Calculated properties

| compound | symmetry | method | remark | maximum zone-center phonon frequency (no LO-TO splitting) [1/cm] |
|---|---|---|---|---|
| Ga2AlBAs4 | P-42m | DFT (LDA) | without LO-TO splitting | 538 |